MgZnBeTe3 (P61), (11-20) surface by r2SCAN+rVV10 => ionization potential 5.68 eV
Tl2WO4 (thallium tungsten oxide) (C2), (0 0 1) facet by r2SCAN meta-GGA => ionization potential 5.73 eV
HfVO3 (hafnium vanadium oxide) (R-3), (0001) facet by r2SCAN+U => ionization potential 3.49 eV
Mg5PtV12O36 (magnesium platinum vanadium oxide) (P-1), (1 -1 0) facet by r2SCAN meta-GGA => ionization potential 6.75 eV
GaWO3(OH)3 (P63), (10-10) facet by r2SCAN+rVV10 => ionization potential 8.28 eV
Cu3Ge2Nb2O12 (Pn-3), (1 0 0) facet by r2SCAN+U => ionization potential 8.33 eV
ZnSnN2 (zinc tin nitride) (P-4m2), (1 1 2) facet by r2SCAN meta-GGA => ionization potential 5.55 eV
SrCdPF (P4/nmm), (1 0 2) facet by r2SCAN+rVV10 => ionization potential 3.71 eV
Li3Zn2Be2Al3S10 (I-42d), (1 1 0) facet by r2SCAN meta-GGA => ionization potential 6.50 eV
scheelite-type BaMoO4 (I41/a), (0 0 1) facet by r2SCAN meta-GGA => ionization potential 7.14 eV
Be2SnSiAs4 (Pc), (010) surface by r2SCAN meta-GGA => ionization potential 5.13 eV
Na3ScF6 (sodium scandium fluoride) (Ia-3), (1 1 1) facet by r2SCAN+rVV10 => ionization potential 8.44 eV